DFT-r2SCAN predicts that a Ge dangling bond (backed by two Ge and one Si) with N in place of the Ge near the interface of SiO2 on relaxed Si0.25Ge0.75(001) (0.5 Å into the Si0.25Ge0.75 from interface 2) (remark: one site in one model; one charge is only metastable; the same calculation in HSE06 missed its lab check) has a transition level above valence band of Si0.25Ge0.75 (0/-1) of 0.52 eV and a transition level above valence band of Si0.25Ge0.75 (-1/-2) of 0.59 eV.